First-principles data

a single Cu adatom at a B step (with a triangular microfacet) of Re(0001) by r²SCAN+rVV10 => nearest-neighbor Re distance at the step foot 2.50 Å, QTAIM charge at the foot of the step -0.05 e, magnitude of the Hirshfeld spin moment at the step's foot 0.00 μ_B